Computed values

formula	functional	wire-grid extinction ratio (ER) at λ = 193 nm [dB]	wire grid polarizer transmission (193 nm) [%]
Bi-I	Meep, on r²SCAN+rVV10	6.8	20